DFT results

DFT-LDA predicts that an ultrathin sheet of GeSb2S4 (remark: doubtful) has an ionization energy of 6.2 eV.
DFT (PBEsol) gives an ultrathin sheet of SnSe (isotropic in-plane strain of -1%) an ionization energy of 4.1 eV.
r2SCAN meta-GGA gives an ultrathin sheet of ordered GaTe0.5Se0.5 (uniaxially strained by -1% along a shortest lattice vector) (remark: doubtful) an ionization energy of 5.8 eV.
DFT (PBE) gives a sheet of Si4Ge2As3P3 (remark: doubtful) an ionization energy of 5.5 eV.
DFT (PBEsol) predicts that a sheet of ScTeCl has an ionization energy of 7.0 eV.
PW91 predicts that a sheet of CoBrCl (+1% biaxial strain in its plane) has an ionization energy of 6.2 eV.
PBE0@PBE predicts that a sheet of Bi2In2SeTe5 (remark: doubtful) has an ionization energy of 5.9 eV.
PW91 predicts that an ultrathin sheet of Mo3Se5S (remark: doubtful) has an ionization energy of 5.6 eV.
DFT (PBE) predicts that an ultrathin sheet of SnSb2Te4 (isotropic in-plane strain of +1.5%) has an ionization energy of 5.0 eV.
r2SCAN meta-GGA gives an ultrathin sheet of GeO an ionization energy of 5.9 eV.
r2SCAN meta-GGA gives an ultrathin sheet of ordered GeS0.5Se0.5 (isotropic in-plane strain of -1.2%) an ionization energy of 4.2 eV.
PBE0@PBE predicts that an ultrathin sheet of ZrS2 has an ionization energy of 7.4 eV.
DFT (PBEsol) gives an ultrathin sheet of AsP (isotropic in-plane strain of -1.5%) an ionization energy of 4.3 eV.
HSE06@PBE gives an ultrathin sheet of InSe (isotropic in-plane strain of +0.75%) an ionization energy of 6.3 eV.
revTPSS gives an ultrathin sheet of InS (isotropic in-plane strain of +2.4%) an ionization energy of 6.3 eV.
HSE06 hybrid DFT predicts that an ultrathin sheet of MoSeTe (remark: doubtful) has an ionization energy of 4.8 eV.